First-principles data

We ran PBEsol+DMFT on WAg2Ni2 (C2/m) and found that its largest lasting moment of a d shell in the paramagnet is 0.031 μB, its largest instantaneous moment of a d shell is 1.030 μB and its mass enhancement of the quasiparticles is 1.149.

We ran PET-OMat-S (machine-learned potential) on AlNd₂Ni₄Si₃ (P4̄m2, #115) and found that its bulk modulus is 124 GPa.

When Ti2ZrMoSe8 (C2/m) is calculated with DFT (LDA) (remark: doubtful: it includes the strain energy of another functional's geometry), the formation energy is -0.98 eV/atom.

We ran GW (G₀W₀@r2SCAN) on Li₂GeF₆ (lithium hexafluorogermanate) (P321, #150) and found that its calculated band gap is 11.68 eV.

We ran DFT (LDA) on CaMg₂S₃ (C2/m, #12) and found that its calculated smallest direct gap is 3.300 eV.

We ran DFT (r2SCAN) on ordered Cd₀.₇₅Zn₀.₂₅S₀.₂₅Se₀.₇₅ (P3m1, #156) (uniaxial strain ∥ [11̄00]: -0.75%) and found that its energy relative to the unstrained cell is 0.230 meV/atom and its uniaxial stress, positive in tension is -0.302 GPa.

We ran DFT-PBEsol on MnO₄Ti (P2₁/c, #14) (biaxially strained by -2% in the (001) plane) (remark: doubtful) and found that its mean electron effective mass is 0.62 m_e.

When ordered In₂.₅Ga₀.₅AlNP₃ (Cm, #8) (uniaxial strain ∥ [001]: -2%) is calculated with DFT-PBEsol, the volume is 20.7 Å³/atom.